DFT results

| Formula | Symmetry | Functional | Result |
|---|---|---|---|
| Rb2GeCl6 | Fm-3m | r2SCAN+rVV10 | energy above the convex hull 0.0 meV atom⁻¹; E_coh 3.22 eV atom⁻¹; D_calc 3.20 g/cm3 |
| rhombohedral RbKTi4P6O24 | R-3 | r2SCAN + SOC | r2SCAN gap with SOC 3.20 eV |
| rhombohedral rubidium lead trichloride | R-3 | r2SCAN+rVV10 | enthalpy of formation -1.76 eV atom⁻¹ |
| tetragonal hafnium dihydride | - | r2SCAN | electric field gradient (EFG) Vzz at hafnium nuclei -3.29 ×10²¹ V/m²; quadrupole asymmetry parameter for hafnium 0.00; absolute value of the nuclear quadrupole coupling constant of hafnium 268 MHz; frequency of the uppermost Hf NQR line 57.5 MHz; electric field gradient (EFG) Vzz at hydrogen nuclei 0.00 ×10²¹ V/m² |